First-principles data

Compound  Symmetry  lab value  Functional  Longitudinal wave velocity of the polycrystalline aggregate [km s⁻¹]  vt (polycrystal) [km s⁻¹]  Elastic Debye temperature θD [K]
c-BP  -  Debye temperature = 985 K  SevenNet-l3i5 (machine-learned potential)  8.442  4.296  630.7
Ga3Al3As5P  Cm, #8  -  SevenNet-l3i5 (machine-learned potential)  5.076  2.757  321.3
InP  -  longitudinal speed of sound = 5.13 km/s (zincblende, 300 K), transverse speed of sound = 3.103 km/s (zincblende, 300 K, one of two shear modes), Debye temperature = 425 K (quoted as acoustic-phonon Debye temperature, approximate)  GGA-PBE  4.707  2.618  291.4
rock-salt CaTe  -  -  LDA  4.262  2.519  266.7